Q: What does r2SCAN+rVV10 give for the ligand transfer F* + AlH(CH3)2 → H* + AlF(CH3)2, which hands H to a top Hf atom (originally bonded to 5 F and 1 O) on amorphous HfO₂ with 6.7 F/nm² (1.19 nm^2 surface supercell) (remark: one patch of a glass that a learned potential made; the surface is metastable, as it has a lower form)?
A: The r(H–Hf) for the newly formed bond, product is 1.82 Å.